DFT results

- an isolated pair of neutral S and K atoms, lowest electronic state found, relative to the separate atoms: scalar-relativistic MP2 (remark: not checked against measurements) pair potential V(r) at r = 1 Å 83.63 eV, pair potential V(r) at r = 1.1 Å 53.51 eV, pair potential V(r) at r = 1.2 Å 34.84 eV, pair potential V(r) at r = 1.3 Å 23.27 eV, pair potential V(r) at r = 1.4 Å 16.02 eV, pair potential V(r) at r = 1.5 Å 11.30 eV
- homonuclear pair of neutral rhodium atoms in isolation, lowest electronic state found, relative to the separate atoms: scalar-relativistic MP2 (remark: not checked against measurements; far from CCSD(T), as second order isn't enough) pair potential V(r) at r = 1.5 Å 11.62 eV, pair potential V(r) at r = 1.6 Å 4.322 eV, pair potential V(r) at r = 1.8 Å -2.753 eV, pair potential V(r) at r = 2 Å -4.927 eV, pair potential V(r) at r = 2.2 Å -5.475 eV
- an isolated pair of neutral Tc and Cs atoms, lowest electronic state found, relative to the separate atoms: scalar-relativistic ωB97M-V (remark: not checked against measurements) pair potential V(r) at r = 1.4 Å 51.72 eV, pair potential V(r) at r = 1.5 Å 33.88 eV, pair potential V(r) at r = 1.6 Å 21.87 eV, pair potential V(r) at r = 1.8 Å 8.538 eV, pair potential V(r) at r = 2 Å 2.905 eV, pair potential V(r) at r = 2.2 Å 0.818 eV
- an isolated pair of neutral S and Te atoms, lowest electronic state found, relative to the separate atoms: scalar-relativistic ωB97M-V (remark: not checked against measurements) pair potential V(r) at r = 0.7 Å 542.8 eV, pair potential V(r) at r = 0.8 Å 334.5 eV, pair potential V(r) at r = 0.9 Å 215.4 eV, pair potential V(r) at r = 1 Å 143.5 eV, pair potential V(r) at r = 1.1 Å 97.14 eV, pair potential V(r) at r = 1.2 Å 65.42 eV
- free pair of neutral rhodium and palladium atoms, lowest electronic state found, relative to the separate atoms: scalar-relativistic ωB97M-V (remark: not checked against measurements) pair potential V(r) at r = 1.4 Å 31.59 eV, pair potential V(r) at r = 1.5 Å 19.63 eV, pair potential V(r) at r = 1.6 Å 11.83 eV, pair potential V(r) at r = 1.8 Å 3.532 eV, pair potential V(r) at r = 2 Å 0.474 eV, pair potential V(r) at r = 2.2 Å -0.464 eV
- free pair of neutral yttrium and osmium atoms, lowest electronic state found, relative to the separate atoms: scalar-relativistic ωB97M-V (remark: not checked against measurements; lacks spin-orbit coupling, which matters here) pair potential V(r) at r = 1.1 Å 136.2 eV, pair potential V(r) at r = 1.2 Å 82.43 eV, pair potential V(r) at r = 1.3 Å 49.01 eV, pair potential V(r) at r = 1.4 Å 28.08 eV, pair potential V(r) at r = 1.5 Å 15.06 eV, pair potential V(r) at r = 1.6 Å 7.147 eV
- free pair of neutral helium and chromium atoms, lowest electronic state found, relative to the separate atoms: scalar-relativistic CCSD(T) (remark: not checked against measurements; less sure, as one determinant describes the pair poorly) pair potential V(r) at r = 0.05 Å 9667.5 eV
- free pair of neutral bromine and bismuth atoms, lowest electronic state found, relative to the separate atoms: scalar-relativistic ωB97M-V (remark: not checked against measurements) pair potential V(r) at r = 0.35 Å 9938.9 eV, pair potential V(r) at r = 0.4 Å 6873.6 eV, pair potential V(r) at r = 0.45 Å 4845.5 eV, pair potential V(r) at r = 0.5 Å 3459.1 eV, pair potential V(r) at r = 0.6 Å 1880.9 eV, pair potential V(r) at r = 0.7 Å 1104.0 eV
- free pair of neutral chromium and zirconium atoms, lowest electronic state found, relative to the separate atoms: scalar-relativistic LDA (remark: not checked against measurements) pair potential V(r) at r = 1.2 Å 30.82 eV, pair potential V(r) at r = 1.3 Å 15.77 eV, pair potential V(r) at r = 1.4 Å 6.740 eV, pair potential V(r) at r = 1.5 Å 1.612 eV, pair potential V(r) at r = 1.6 Å -1.394 eV, pair potential V(r) at r = 1.8 Å -3.582 eV
- an isolated pair of neutral As and Pb atoms, lowest electronic state found, relative to the separate atoms: scalar-relativistic MP2 (remark: not checked against measurements; lacks spin-orbit coupling, which matters here) pair potential V(r) at r = 1.8 Å 4.117 eV, pair potential V(r) at r = 2 Å -0.219 eV, pair potential V(r) at r = 2.2 Å -1.793 eV
- an isolated pair of neutral O and Hf atoms, lowest electronic state found, relative to the separate atoms: scalar-relativistic MP2 (remark: not checked against measurements; lacks spin-orbit coupling, which matters here) pair potential V(r) at r = 1.4 Å -4.822 eV, pair potential V(r) at r = 1.5 Å -7.591 eV
- free pair of neutral molybdenum and tin atoms, lowest electronic state found, relative to the separate atoms: scalar-relativistic Hartree-Fock (remark: not checked against measurements) pair potential V(r) at r = 0.35 Å 8327.8 eV, pair potential V(r) at r = 0.4 Å 5711.0 eV, pair potential V(r) at r = 0.45 Å 4088.0 eV, pair potential V(r) at r = 0.5 Å 3031.8 eV, pair potential V(r) at r = 0.6 Å 1749.8 eV, pair potential V(r) at r = 0.7 Å 1021.6 eV
- free pair of neutral cobalt and gold atoms, lowest electronic state found, relative to the separate atoms: scalar-relativistic Hartree-Fock (remark: not checked against measurements) pair potential V(r) at r = 0.35 Å 7594.9 eV, pair potential V(r) at r = 0.4 Å 5149.6 eV, pair potential V(r) at r = 0.45 Å 3619.5 eV, pair potential V(r) at r = 0.5 Å 2611.7 eV, pair potential V(r) at r = 0.6 Å 1397.3 eV, pair potential V(r) at r = 0.7 Å 764.2 eV
- free pair of neutral potassium and barium atoms, lowest electronic state found, relative to the separate atoms: scalar-relativistic Hartree-Fock (remark: not checked against measurements) pair potential V(r) at r = 1.2 Å 100.4 eV, pair potential V(r) at r = 1.3 Å 73.13 eV, pair potential V(r) at r = 1.4 Å 54.00 eV, pair potential V(r) at r = 1.5 Å 40.18 eV, pair potential V(r) at r = 1.6 Å 30.19 eV, pair potential V(r) at r = 1.8 Å 17.50 eV
- an isolated pair of neutral Re and Hg atoms, lowest electronic state found, relative to the separate atoms: scalar-relativistic PBE0 (remark: not checked against measurements) pair potential V(r) at r = 0.45 Å 7875.3 eV, pair potential V(r) at r = 0.5 Å 5488.1 eV, pair potential V(r) at r = 0.6 Å 2816.5 eV, pair potential V(r) at r = 0.7 Å 1562.7 eV, pair potential V(r) at r = 0.8 Å 905.5 eV, pair potential V(r) at r = 0.9 Å 542.0 eV
- free pair of neutral helium and magnesium atoms, lowest electronic state found, relative to the separate atoms: scalar-relativistic PBE0 (remark: not checked against measurements) pair potential V(r) at r = 3.25 Å 0.033 eV